DFT results

PBE0-D3(BJ)//ωB97X-D3(BJ) predicts that the gas-phase dissociation PtCl2(cod) → PtCl2 + cod (cod: 1,5-cyclooctadiene) (remark: not checked against measurements) has a bond dissociation energy at 0 K of 3.43 eV.